DFT results

We ran DFT (r2SCAN) on La2Pd4Ge3Bi (P-4m2, No. 115) and found that its states at Fermi level with spin-orbit coupling is 0.57 per eV per atom.

When Ba2IrAgC (barium iridium silver carbide) (P4/mmm, No. 123) is calculated with DFT (r2SCAN), the states at Fermi level with spin-orbit coupling is 0.46 per eV per atom.

We ran DFT (r2SCAN) on Y2CrPt3Ge4 (yttrium chromium platinum germanide) (P-4m2, No. 115) and found that its states at Fermi level with spin-orbit coupling is 0.32 per eV per atom.

When Zr6AuBi2 intermetallic (P-62m, No. 189) is calculated with DFT (r2SCAN), the states at Fermi level with spin-orbit coupling is 0.62 per eV per atom.

When CaRh6Sb3As (P-6m2) is calculated with DFT (r2SCAN), the states at Fermi level with spin-orbit coupling is 0.54 per eV per atom.

We ran DFT (r2SCAN) on Rh2RuIrSe8 (P2/m) and found that its states at Fermi level with spin-orbit coupling is 0.70 per eV per atom.

When NbCo4Au (F-43m) is calculated with DFT (r2SCAN), the states at Fermi level with spin-orbit coupling is 1.02 per eV per atom.

When YbAgSe2 (ytterbium silver selenide) (P2_12_12_1, No. 19) is calculated with r2SCAN+rVV10, the states at Fermi level with spin-orbit coupling is 0.75 per eV per atom.

We ran DFT (r2SCAN) on Y4Mg3Au10 (Cmce) and found that its states at Fermi level with spin-orbit coupling is 0.43 per eV per atom.

When Ti5AgSn3 intermetallic (P6_3/mcm, No. 193) is calculated with DFT (r2SCAN), the states at Fermi level with spin-orbit coupling is 0.61 per eV per atom.

When TlCu6O8Br (Fm-3m, No. 225) is calculated with DFT (r2SCAN), the states at Fermi level with spin-orbit coupling is 0.16 per eV per atom.

When Nb13Pt3 intermetallic (Amm2, No. 38) is calculated with DFT (r2SCAN), the states at Fermi level with spin-orbit coupling is 0.82 per eV per atom and the cohesive energy with spin-orbit coupling is 6.41 eV/atom.

We ran DFT (r2SCAN) on TaRhPd2 intermetallic (P4/mmm, No. 123) and found that its states at Fermi level with spin-orbit coupling is 0.14 per eV per atom.

When Ti6WIn intermetallic (R-3m, No. 166) is calculated with DFT (r2SCAN), the states at Fermi level with spin-orbit coupling is 0.79 per eV per atom.

We ran r2SCAN+rVV10 on Ba2In2Bi2P (C2/m) and found that its states at Fermi level with spin-orbit coupling is 0.26 per eV per atom.

We ran r2SCAN+rVV10 on Y7C2Bi3 (Cmmm, No. 65) and found that its states at Fermi level with spin-orbit coupling is 0.57 per eV per atom.

When LaCeOs2P2O2 (P4mm) is calculated with DFT (r2SCAN), the states at Fermi level with spin-orbit coupling is 0.47 per eV per atom.

We ran r2SCAN+rVV10 on Y2Sc2BiSb (yttrium scandium bismuth antimonide) (I4mm, No. 107) and found that its states at Fermi level with spin-orbit coupling is 0.78 per eV per atom.

When YPt2Al (P63/mmc) is calculated with DFT (r2SCAN), the states at Fermi level with spin-orbit coupling is 0.49 per eV per atom and the cohesive energy with spin-orbit coupling is 5.73 eV/atom.

When RuIr2Ga4 intermetallic (I4/mmm, No. 139) is calculated with DFT (r2SCAN), the states at Fermi level with spin-orbit coupling is 0.33 per eV per atom.

When Nb3V5Ir4B8 (niobium vanadium iridium boride) (Pm, No. 6) is calculated with DFT (r2SCAN), the states at Fermi level with spin-orbit coupling is 0.51 per eV per atom and the cohesive energy with spin-orbit coupling is 6.62 eV/atom.

We ran DFT (r2SCAN) on Ca2Pt4AuGa3 intermetallic (P-4m2, No. 115) and found that its states at Fermi level with spin-orbit coupling is 0.38 per eV per atom.

When TaCo4Rh intermetallic (F-43m, No. 216) is calculated with DFT (r2SCAN), the states at Fermi level with spin-orbit coupling is 1.01 per eV per atom and the cohesive energy with spin-orbit coupling is 5.38 eV/atom.

When NbW2Se4S2 (R3m, No. 160) is calculated with r2SCAN+rVV10, the states at Fermi level with spin-orbit coupling is 0.30 per eV per atom.

When Au3SnSb2 (gold tin antimonide) (I4/mmm, No. 139) is calculated with DFT (r2SCAN), the states at Fermi level with spin-orbit coupling is 0.35 per eV per atom.

We ran DFT (r2SCAN) on Sr2Pt4In3 intermetallic (Cmce, No. 64) and found that its states at Fermi level with spin-orbit coupling is 0.40 per eV per atom.

We ran DFT (r2SCAN) on YbAuIn intermetallic (P-62m, No. 189) and found that its states at Fermi level with spin-orbit coupling is 1.69 per eV per atom.

We ran r2SCAN+rVV10 on MgBi2 intermetallic (Cmcm, No. 63) and found that its states at Fermi level with spin-orbit coupling is 0.60 per eV per atom.

We ran DFT (r2SCAN) on HfIrAl5 intermetallic (P4/mmm, No. 123) and found that its states at Fermi level with spin-orbit coupling is 0.33 per eV per atom and its cohesive energy with spin-orbit coupling is 4.96 eV/atom.

We ran DFT (r2SCAN) on MnPt2Cu (P4/mmm) and found that its states at Fermi level with spin-orbit coupling is 0.38 per eV per atom and its cohesive energy with spin-orbit coupling is 4.82 eV/atom.

We ran DFT (r2SCAN) on V4WMn5 intermetallic (P4/mmm, No. 123) and found that its states at Fermi level with spin-orbit coupling is 0.57 per eV per atom and its cohesive energy with spin-orbit coupling is 4.35 eV/atom.

When Hf3RhPd2Al3 intermetallic (P-62m, No. 189) is calculated with DFT (r2SCAN), the states at Fermi level with spin-orbit coupling is 0.57 per eV per atom.